MACE-MPA-0 (machine-learned potential) gives PdPt₂Si in Fmmm, orthorhombic (remark: without LO-TO splitting) a highest zone-center phonon of 368 cm-1. r2SCAN+D3(BJ)-ATM gives Ag₂MgGeSe₄ in I4̄, tetragonal (+1.6% uniaxial strain along [100]) an energy relative to the unstrained cell of 0.520 meV/atom and a uniaxial stress, positive in tension of 0.418 GPa. DFT (r2SCAN) gives Bi₂InCa in C2/m, monoclinic a computed band gap of 0.00 eV. rev-vdW-DF2 gives Zr₂SSeTe₂ in P3m1, trigonal (+0.5% uniaxial strain along [11-20]) a density of states within about 0.2 eV of the Fermi level of 0.241 states/eV per atom, an energy relative to the unstrained cell of 0.132 meV/atom and a uniaxial stress, positive in tension of 0.403 GPa. rSCAN gives Ir₂Hf₂Ca in I4/mmm, tetragonal a volume of 21.9 Å³/atom. DFT (LDA) predicts that NaCdAsO4 in I-4 has a formation energy of -1.46 eV/atom. vdW-DF-cx predicts that Ni₆CuNb in Cmmm, orthorhombic has a formation energy of -0.09 eV/atom. HSEsol predicts that La₂TmO₄I in P4/mmm, tetragonal (remark: doubtful) has a computed band gap of 3.69 eV. PET-MAD-S 1.6 (machine-learned potential) predicts that Li5Pd in P-62m (on the lattice of Mg5Pd) (remark: without LO-TO splitting) has a highest zone-center phonon of 382 cm-1. DFT (PBEsol) predicts that Al₂AuPt₂Ru in P4̄m2, tetragonal (on the lattice of RuPt2CuAl2) has a resistivity times mean free path, ρλ (along c) of 43.25 10⁻¹⁶ Ω m². DFT (r2SCAN) predicts that VY₄P₂Se in P2/m, monoclinic has a lowest optical phonon at the zone centre (negative if imaginary) of 52.93 cm⁻¹. DFT (PBEsol) gives Li₆PN in P6̄m2, hexagonal (1 + 1 superlattice) a formation energy of -0.47 eV/atom. DFT (r2SCAN) predicts that LaNaGeO₄ in P4/nmm, tetragonal has a lowest optical phonon at the zone centre (negative if imaginary) of 67.37 cm⁻¹. r2SCAN+D3(BJ)-ATM predicts that SrAgO2 in P4/mmm has a computed band gap of 0.00 eV. DFT (PBEsol) predicts that Rh2In3 in P-3m1 (at 16 GPa) has a density of states within about 0.2 eV of the Fermi level of 0.578 states/eV per atom. DFT (PBEsol) gives Cu2InAlS4 in I-42m a formation energy of -0.68 eV/atom.